Calculated properties

* Be1 Li2 Si1 (F-43m, No. 216): WC average volume per atom 11.8 Å³/atom